Simulation summary

Compound & Space group & Case & Functional & Remark & Result \\
\hline
Ti5V8 & R-3m & Va_V⁰ center (12-fold site), 52-atom cell, Ti-rich & DFT-PBEsol & - & formation energy 0.64 eV \\
Bi2Te3-type In2Te3 & - & Y_In center, 1 in 14 & DFT-HSE06 & doubtful: the cells may differ in a second way, such as a distortion that only some of them made, so their differences needn't come from the stated change & density of states within about 0.4 eV of the Fermi level 0.079 states/eV per atom \\